Computed values

| compound | case | method | remark | result |
|---|---|---|---|---|
| amorphous InGaZnO₄ | O atom (of a hydroxyl; neighbours Zn at 1.97 Å (which has 4 O), Zn at 2.05 Å (5 O); H at 0.965 Å; 0.96 Å from the defect) at interstitial H (charge -1; as a hydroxyl; nearest metals Zn at 2.3 Å, Zn at 2.5 Å, Ga at 2.6 Å, Zn at 2.6 Å and Ga at 2.7 Å) | HSE06 on r²SCAN geometries | such values missed their lab check; a learned potential made the glass; metals trap two of the electrons, and in HSE06 such forms are almost never as stable as charge +1 | ¹⁷O NMR quadrupolar coupling parameter C_Q -6.95 MHz; asymmetry parameter of the nuclear quadrupole interaction 0.83 |
| amorphous phase of In-Ga-Zn-O with 4:2:3 cation stoichiometry | O atom (bonded to 4 In; 2.49 Å from the defect) at an O vacancy holding one H (charge -1; as H on metal; the missing O was bonded to 3 In; nearest metals In at 1.4 Å, In at 2.1 Å, In at 2.3 Å, Zn at 2.9 Å and Zn at 3.3 Å) | HSE06 on r²SCAN geometries | such values missed their lab check; a learned potential made the glass; it may ionize in a larger cell; metals trap two of the electrons, and in HSE06 such forms are almost never as stable as charge +1 | ¹⁷O NMR quadrupolar coupling parameter C_Q 2.55 MHz |
| amorphous In-Zn oxide (In:Zn = 1:3) | O atom (bonded to 1 In and 3 Zn; 3.60 Å from the defect) at an O vacancy holding one H (charge -1; as H on metal; the missing O was bonded to 1 In and 3 Zn; nearest metals Zn at 1.5 Å, Zn at 2.0 Å, Zn at 2.1 Å, In at 2.1 Å and In at 3.5 Å) | HSE06 on r²SCAN geometries | such values missed their lab check; a learned potential made the glass; it may ionize in a larger cell; metals trap two of the electrons, and in HSE06 such forms are almost never as stable as charge +1 | ¹⁷O NMR quadrupolar coupling parameter C_Q 2.33 MHz |
| In-Ga-O in the amorphous phase (In:Ga at. ratio 3:1) | O atom (bonded to 2 In and 1 Ga; 2.65 Å from the defect) at an O vacancy holding two H (charge 0; as two H on metals; the missing O was bonded to 2 In and 2 Ga; nearest metals Ga at 2.1 Å, In at 2.1 Å, Ga at 2.2 Å, In at 2.5 Å and Ga at 3.3 Å) | HSE06 on r²SCAN geometries | such values missed their lab check; a learned potential made the glass | ¹⁷O NMR quadrupolar coupling parameter C_Q 5.75 MHz |